Calculated properties

DFT-r2SCAN gives CsPF4 [C2] an average distance from the P site to its 4 nearest neighbors of 1.700 Å.
DFT-HSE06 gives Sc4P2Se3 [C2/m] an average distance from the P site to its 4 nearest neighbors of 2.542 Å.